Calculated properties

| Compound | Case | Method | Remark | Result |
|---|---|---|---|---|
| θ-CuAl2(001) (Al-terminated)/α-quartz SiO2(0001) (O-terminated) CSL interface with S in place of Cu | substituting for Cu 1.5 Å from the interface plane, one solute atom per 1.08 nm², matched at 3:5 surface cells, rotated by 15°, SiO2 strained by 3.5% and -0.4% | r2SCAN | not checked against measurements; an idealized interface, with no sites tried inside the SiO2; the partner has distorted | segregation energy from its most stable form, off the lattice sites beside an empty Cu site, in bulk CuAl2 (negative if bound) -0.76 eV |
| S occupying Cu sites at the (211) twin boundary of θ-CuAl2 | one solute atom per 0.74 nm² | r2SCAN | not checked against measurements; the solute relaxes over 1 Å off that site | segregation energy from its most stable form, off the lattice sites beside an empty Cu site, in bulk CuAl2 (negative if bound) (most stable site) -0.50 eV |
| Cl replacing Cu at the metastable variant of the coincidence interface between θ-CuAl2(001) with Al termination and WC-type TaN(0001) with Ta termination | one solute atom per 1.08 nm², matched at 3:15 surface cells, rotated by 15°, TaN strained by 0.1% and -3.7% | r2SCAN | not checked against measurements; an idealized interface, with no sites tried inside the TaN; the clean interface may be only metastable; may depend strongly on the coverage; the solute relaxes over 1 Å off that site | segregation energy from its most stable form, off the lattice sites beside an empty Cu site, in bulk CuAl2 (negative if bound) (most stable site) -1.89 eV |